DFT results

- protolytic ligand substitution of InCl3(g) with (CH3)2NNH2(g) that produces In(CH3N(CH3)NH)Cl2(g) and releases HCl(g): PBE0-D3(BJ)//ωB97X-D3(BJ) enthalpy change from reactants to products at 298 K 78.1 kJ/mol
- clean (001) surface of monoclinic HfO2, ordered monolayer of the phosphonic acid C7H9O3P (R-PO(OH)2 → RPO3H* + H*, R = benzyl, H* on a surface anion), packing density 2.53 molecules/nm², 2 per supercell: optB88-vdW on rev-vdW-DF2 geometries (remark: not checked against measurements; the surface may rebuild to a lower form; protons moved, so the layer isn't quite the equation's product; includes a rearrangement of the surface) monolayer formation energy per molecule from the uncoated substrate and the vapor (negative values favorable) -4.43 eV
- a-GaZnO (Ga:Zn = 5:1), O atom (bonded to 3 Ga; 2.66 Å from the defect) (the lower in coupling of 2 such) at an O vacancy holding two H (charge 0; as two H on metals; the missing O was bonded to 3 Ga; nearest metals Ga at 1.7 Å, Ga at 1.9 Å, Ga at 2.3 Å, Ga at 3.3 Å and Ga at 3.4 Å): r2SCAN (remark: such values missed their lab check; a learned potential made the glass) C_Q(¹⁷O) 4.02 MHz, quadrupolar asymmetry parameter η_Q 0.43
- NbC (Fm-3m), Ga migration by the vacancy mechanism, on C's site, paired with a vacancy of C: r2SCAN Bader charge on Ga at the saddle point -0.16 e, μ(Ga) at the transition state 0 Bohr magnetons, relaxation volume at the saddle point 16.1 Å³, minimum Ga-C distance at the transition state 2.11 Å, minimum Ga-Nb distance at the transition state 2.28 Å
- N_O point defect close to the interface of amorphous HfO2 on amorphous InGaZn4O7, distance to interface 2 = 1.7 Å, in a-HfO2, Hf coordination number 3: TASK (remark: one site in one model; shallow levels aren't counted; includes a wider rearrangement of the stack; a more oxidized form may be more stable) stable defect charge at E_F − E_V = 0, with E_V that of a-InGaZn4O7 5 e, stable defect charge for the Fermi level at the bottom of the conduction band of amorphous InGaZn4O7 -1 e
- Pd in place of one Al atom 4.3 Å below the Al/Rh-terminated RhAl(110) surface: r2SCAN+rVV10 on rescaled rev-vdW-DF2 geometries (remark: the same calculation in rev-vdW-DF2 missed its lab check on pure metals) energy to replace one aluminum atom with palladium using the elemental solids as reservoirs 2.79 eV
- In-Ga-Zn oxide (amorphous, 1:3:6 metal atomic ratio), O atom (bonded to 4 Zn; 2.61 Å from the defect) at interstitial H (charge -1; as a hydroxyl; nearest metals Zn at 2.2 Å, Zn at 2.4 Å, Ga at 2.4 Å, Zn at 2.7 Å and Zn at 2.8 Å): r2SCAN (remark: not checked against measurements; a learned potential made the glass; metals trap two of the electrons, and in HSE06 such forms are almost never as stable as charge +1; includes a lasting rearrangement of the glass; without the cell's charged background, about 0.2 eV higher per unit of positive charge; with the core hole its sign may differ) initial-state ΔBE(O 1s) vs. the O mean in the defect-free film 0.03 eV, initial-state oxygen 1s core-electron binding energy minus that of the same atom without the defect 0.03 eV
- rhombohedral LaAlO3 (R-3c, #167), V_{Al}, total magnetic moment 1 μB for q = -2 and 0 μB for q = -3: DD-r2SCAN (remark: one charge is never the lowest (negative U)) configuration coordinate displacement ΔQ for the -2/-3 transition 3.50 amu^½ Å, maximum ionic displacement between the -2 and -3 charge states 0.21 Å
- zircon-type HfSiO4, H_{i}–P_{Si}, charge -1, spin 1/2, about C1 symmetry, nucleus: H with 1 P at 1.40 Å, part of the defect, 1.4 Å from the atom with the most spin: DD-PBE0 on HSE06 geometries (remark: this charge is never the stable one) isotropic hyperfine constant a of the ¹H nucleus 95.9 MHz, ¹H anisotropic hyperfine constant b (A∥ = a + 2b) 7.02 MHz, spin density integrated over the atom's Voronoi cell 0.086 electrons
- (101)-oriented alpha-cristobalite SiO2 with a silanol number of 4.9 OH/nm2 (all single silanols), reaction O-H* + O-Sn(NMe2)3* → (O)2Sn(NMe2)2* + HNMe2 (later ligand exchange; following O-H* + Sn(NMe2)4 → O-Sn(NMe2)3* + HNMe2; the grafted Sn is bonded to one O of the surface), 1.63 nm² supercell: r2SCAN+rVV10 computed initial band gap E_g of the thin slab with its surface states 3.48 eV, computed E_LUMO − E_HOMO of the thin slab after the step (surface states counted, any volatile product removed) 3.36 eV
- intermediate in the aqueous oxidation of the Si-Si bond of Si(OH)3-SiH2SiH3 (a cluster model of silicon) by peracetic acid, 3 further explicit waters, etchant at 1 mol/L, multistep oxidation; at this point: adduct: B3LYP-D4/C-PCM distance between the central Si and the leaving Si 2.372 Å
- a shorted capacitor of wurtzite Al0.67Sc0.33N (0001) between Ti-ended TiN(111) electrodes, 8 cation planes thick, ordered alloy with zigzag chains of the rarer cation, rock-salt TiN strained to fit the film, abrupt single-domain model, with 1/3 H added for each outermost cation at its top interface, at the top electrode: r2SCAN+rVV10 (remark: this method missed its lab check; the electrode is strained by up to 5.6%; includes any change in the interface's bonding) ΔΦ_B for electrons (P away from electrode − P toward electrode) -0.70 eV, effective charge-screening length l_eff -0.027 Å